Calculated properties

Compound & Space group & Case & Functional & Remark & Result \\
\hline
AlN & P63mc & C on Al's site at the threading screw (c-type) dislocation, Burgers vector [0001], line along [0001], lowest core structure found, one defect per 10.0 Å of line & HSE06 on r2SCAN geometries & the same calculation in r2SCAN missed its lab check in Si & defect–dislocation interaction energy at defect charge q = +1, with attraction counted as positive 5.70 eV; defect–dislocation interaction energy at defect charge q = -1, with attraction counted as positive 7.00 eV \\
adsorbate-free In0.5Ga0.5As(110) & - & recoil ejection of Ga from the surface, kick 25° from the outward normal at a random open azimuth to the Ga atom with 3 Ga-As bonds to the surface, 0.84 Å below the highest atom, 1.46 nm² cell at 0 K, single trajectory after a 7.027 eV recoil & r2SCAN molecular dynamics & - & Ga kinetic energy perpendicular to the surface at 119.77 fs 1.63 eV; Ga kinetic energy perpendicular to the surface at 145.83 fs 1.23 eV; Ga kinetic energy perpendicular to the surface at 173.98 fs 0.96 eV; Ga kinetic energy perpendicular to the surface at 207.86 fs 0.79 eV \\